Simulation summary

Lu2MgGe2 (lutetium magnesium germanide) in P4/mbm, #127, r2SCAN-relaxed structure by HSE06 → Sharvin conductance per unit area through the (001) plane 0.280 ×10¹⁵ S/m², Sharvin conductance per unit area through the (100) plane 0.187 ×10¹⁵ S/m², Sharvin conductance per unit area through the (110) plane 0.177 ×10¹⁵ S/m², Sharvin conductance per unit area through the (101) plane 0.268 ×10¹⁵ S/m², Sharvin conductance per unit area through the (111) plane 0.257 ×10¹⁵ S/m²
amorphous ternary oxide containing gallium and zinc in a mole ratio of 5 to 1, O atom (bonded to 3 Ga at 1.82 to 1.92 Å), melt-quench model no. 2, without defects by r2SCAN (remark: such values missed their lab check; a learned potential made the glass) → ¹⁷O quadrupolar coupling constant C_Q 4.39 MHz, ηQ 0.64
5-layer stack of WSe2 in AbA BcB AbA BcB CaC stacking, stacking written from the bottom layer up, anion sites capitalized by rev-vdW-DF2 (remark: not checked against measurements) → vacuum-aligned VBM (upper-side vacuum) -5.156 eV, conduction-band minimum (CBM) measured from the upper-surface vacuum level -4.096 eV
thermal atomic layer deposition of rhodium on Rh(111) from (1,3-butadiene)(cyclopentadienyl)rhodium with O2 as the first co-reactant and CH3OH as the second, doses: 10 Pa for 2 s then 100 Pa for 10 s then 100 Pa for 10 s, with 5 s purges by a mean-field microkinetic model on r2SCAN+rVV10//rev-vdW-DF2 (worse than guessing on published processes) (remark: this model missed its lab check; the precursor already loosens a ligand as it lands; the model has no sink for the precursor's carbon, so any that stays limits growth; the slab's lower magnetic state isn't used; no growth of Rh, with solid C favoured; that may be false, as this functional puts deposition too far uphill) → net per-cycle Rh growth at 100 °C 0.00 atoms/nm²
bare Si(100), with buckled dimers (p(2×2)), Si atom (bonded to 3 C and Cl) of intact adsorbed SiMe3Cl, coverage 0.85 per nm² by r2SCAN ΔSCF on r2SCAN+rVV10 geometries (remark: not checked against measurements; at best metastable, as a reacted form is lower; less sure, as electrons probably drifted into a level that the hole pulls down) → Si 2p3/2 BE shift referenced to Si attached to 3 C and one Cl in chlorotrimethylsilane vapor 0.05 eV, final-state (screening) part of the Si 2p3/2 shift (relative to Si bonded to 3 C and Cl in gaseous SiMe3Cl) -1.55 eV
*SiHF2 → *SiF2 + *H over Ru(0001) by optB88-vdW//rev-vdW-DF2 (remark: not checked against measurements) → reaction energy relative to isolated adsorbed species, without coadsorbate interactions -0.06 eV
amorphous Si3N4, surface groups: 4.3 NH2/nm² + 4.3 NH/nm², reaction Ru(chd)(CO)3 → Ru(chd)(CO)2* + CO (Ru(chd)(CO)3 = tricarbonyl(1,3-cyclohexadiene)ruthenium) at a full inhibitor layer of acetylacetone (enol) (bound by Hacac + NH2* → C5H7O2* + NH3; 3.4 per nm²), lateral cell area 1.16 nm², under 10 Pa of gas by transition-state theory on optB88-vdW//r2SCAN+rVV10 (remark: not checked against measurements; from a constrained structure, not a true saddle; its edge-sharing tetrahedra may be unusually reactive; one patch of a glass that a learned potential made; the final products' energy is unknown; the slab has a lower form; with estimated vibrations) → lg(r_net / s⁻¹) per site, competing pathways excluded, T = 150 °C -59.0, lg(r_net / s⁻¹) per site, competing pathways excluded, T = 250 °C -47.9, lg(r_net / s⁻¹) per site, competing pathways excluded, T = 350 °C -40.3
asymmetric 27.8° grain boundary (2 -8 7)/(-10 4 1) (Σ13) in fluorite PtAl2 by r2SCAN + Landauer transport (remark: this method missed its lab check on pure metals' clean boundaries; may depend on the cell's size) → AR 0.973 fΩ m², mean reflection coefficient for electrons arriving from the (2 -8 7) grain 46.5 %, mean reflection coefficient for electrons arriving from the (-10 4 1) grain 47.3 %, area-normalised Landauer conductance, G/A 0.4823 ×10¹⁵ S/m²
amorphous WO3 with 4.1 OH per nm² (a model of tungsten's native oxide), MoCl5 adsorbed on a full inhibitor layer of (dimethylamino)trimethylsilane (bound by SiMe3(NMe2) + H* → SiC3H9* + C2H7N; 2.7 per nm²), less one molecule per cell,, 1.46 nm² cell by transition-state theory on rev-vdW-DF2//r2SCAN+rVV10 (remark: not checked against measurements; one patch of a glass that a learned potential made; with estimated vibrations) → activation energy of non-dissociative desorption at 400 °C (Arrhenius) 0.61 eV, log10 of the rate coefficient for molecular desorption in s⁻¹ at 250 °C 11.3, log10 of the rate coefficient for molecular desorption in s⁻¹ at 400 °C 12.7
CH3C(CH3)NC(CH3)O/Cu(111) adsorption system by optB88-vdW//rev-vdW-DF2 (remark: the same calculation in rev-vdW-DF2 missed its lab check) → adsorption energy ΔE_ads (exothermic negative) -0.88 eV, formation energy (gas-phase reference states: CH4, NH3, H2O, H2) 4.64 eV
TiCl4 on amorphous HfO2 with 6.7 OH/nm², associative (non-dissociative) adsorption at 0.84 nm⁻² by HSE06-D3//r2SCAN+rVV10 (remark: not checked against measurements; one small patch, and a learned potential made the glass; a bond of the surface opens) → adsorbate binding energy Eb (more negative = stronger binding) -2.45 eV
CH3 adsorbed on the Al/Ir-terminated IrAl(110) surface by r2SCAN+rVV10//rev-vdW-DF2 (remark: the same calculation in rev-vdW-DF2 missed its lab check) → adsorption energy ΔE_ads (exothermic negative) -1.93 eV, formation energy referenced to gas-phase CH4 and H2 0.42 eV
a single Cu adatom on Co(0001) with a quarter monolayer of N by transition-state theory on r2SCAN+rVV10 with RPBE's prefactor (remark: not checked against measurements; the added element's arrangement is assumed; only a scale, as the barrier is under 3 kT) → site-to-site jump frequency per path along the easiest direction at 400 °C 2e+11 s⁻¹
gas-phase dissociation ZrCl3(NMe2)⁻ → ZrCl3⁻ + NMe2 by ωB97M-V//ωB97X-D3(BJ) (remark: not checked against measurements; a ground state's spin is unsure) → fragmentation energy at 0 K 3.49 eV
hydroxylated α-cristobalite SiO2(101) (single silanols, 4.9 OH/nm²), band of the O-H stretch of hydrogen-bonded OH bonded to Si (the lower in wavenumber of 2 such; one mode per cell) at the reacting site after the step O-SiH3* + H2O → O-SiH2(OH)* + H2 (earlier: SiH3(NiPr2) binds at O-H and loses NiPr2 as HNiPr2), in-plane cell area of 1.6 nm² by PBEsol (remark: the product may have lower forms) → mean length of the bonds involved in the stretch 1.001 angstrom
a-ZrO2-coated a-Al2O3, Al atom (bonded to 4 O at 1.77 to 1.82 Å; 4.6 Å into the amorphous Al2O3 from the interface) in a stack by HSE06 (remark: one small model of the interface) → IAO partial charge on Al in the ground state 1.39 e
Ir(111) (clean surface), surface Ir atom (bonded to 9 Ir, and to S of the adsorbate; 0.2 Å above the adsorbate-free surface's top heavy atom) beside intact adsorbed SF4, adsorbed at an areal density of 0.98/nm² by PBEsol ΔSCF on r2SCAN+rVV10 geometries (remark: its lab check passed, but had no case like this; at best metastable, as a reacted form is lower) → iridium 4f7/2 electron binding energy below the Fermi level after calibration against a single experimental peak 60.77 eV, ΔBE(Ir 4f7/2) vs. the substrate peak -0.03 eV
non-crystalline SiC hydrogenated to 42 at.% H (cell formula Si40C44H60), reaction Si-H + HF → Si-F + H2 of one molecule with one Si-H bond, one representative scissile bond of 1.51 Å, first coordination shells: 1 H and 3 C around the attacked Si, 1 Si around the leaving H by rev-vdW-DF2 on r2SCAN+rVV10 geometries (remark: barely checked against measurements; the glass is a bond-switching model; probably about 0.2 eV too low, to judge by coupled cluster on molecules) → ETS (vs. free gas + empty glass) 1.22 eV, activation energy Ea from the lowest-energy pre-reaction state at the bond 1.52 eV
the gas-phase dissociative electron attachment e⁻ + Te(SiMe3) → Te⁻ + SiMe3 by r2SCAN-D4//ωB97X-D3(BJ) (remark: not checked against measurements) → thermodynamic threshold energy at 0 K 0.91 eV
amorphous ternary oxide containing indium and gallium in a mole ratio of 1 to 1, Ga atom (neighbours O at 1.80, 1.83, 1.87 and 1.91 Å; nearest metal Ga at 3.07 Å), melt-quench model no. 1, without defects by HSE06 ΔSCF on r2SCAN geometries (remark: not checked against measurements; a learned potential made the glass) → XPS chemical shift ΔEb of the Ga 2p level relative to its mean in the defect-free film 0.29 eV
amorphous In-Ga-Zn-O (In:Ga:Zn = 2:1:2), Ga atom (neighbours O at 1.81, 1.85, 1.90 and 1.93 Å; nearest metal Zn at 3.09 Å; 4.44 Å from the defect) at an O vacancy (charge +1; the missing O was bonded to 2 Ga and 1 Zn; nearest metals Ga at 1.6 Å, Zn at 2.2 Å, Ga at 2.7 Å, Zn at 2.9 Å and Ga at 3.4 Å) by r2SCAN (remark: a learned potential made the glass; this form is never the stable one in HSE06) → s-channel spin population in the atom's projector augmented-wave sphere 0.005 electrons, p contribution to the atom's net spin in its projector augmented-wave (PAW) sphere 0.004 electrons, spin-up minus spin-down d occupation in the atom's PAW sphere 0.002 electrons
O-doped layered hexagonal Al0.75Sc0.25N, held flat, with O on 6.25% of anion sites and 2.08% of cation sites vacant for compensation, no applied stress, one SQS realization with cell contents Al35Sc12N45O3 by PBEsol (remark: not checked against measurements) → total energy relative to the wurtzite structure 83.6 meV per formula unit
single gas-phase pair of neutral Se and Sn atoms, pair potential normalized to the Coulomb repulsion of the bare nuclei, lowest electronic state obtained by scalar-relativistic r2SCAN (remark: not checked against measurements) → screening function at r = 2.2 Å -0.000404
gas-phase reaction Ir(MeCp)(cod) + NH3 → Ir(NH2)(cod) + MeCpH, cod: 1,5-cyclooctadiene by transition-state theory on CCSD(T)//ωB97M-V (remark: not checked against measurements; the saddle lies below the separated products; a species has a lower, rearranged form; the barrier from the reactants' complex may be much higher) → decadic logarithm of the rate per molecule (s⁻¹) at T = 200 °C with 100 Pa of the co-reactant -15.9, decadic logarithm of the rate per molecule (s⁻¹) at T = 300 °C with 100 Pa of the co-reactant -11.5, decadic logarithm of the rate per molecule (s⁻¹) at T = 400 °C with 100 Pa of the co-reactant -9.3